DFT results

formula; symmetry; system; functional; density of states within about 0.4 eV of the Fermi energy [states/eV per atom]; spin polarisation near the Fermi level [%]; total spin moment ms of the cell [μB]; maximum site-projected spin moment [μB]
Rh2MnTi; #123; neutral Mn on the Rh site (Mn_Rh), supercell of 32 atoms; PBEsol; 0.585; 29.56; 37.75; 3.818